Calculated properties

r2SCAN run on Cs2NaAlH6 (space group R-3m) finished: mn* parallel to the (001) plane = 0.41 m0, electron effective mass along the c axis = 0.43 m0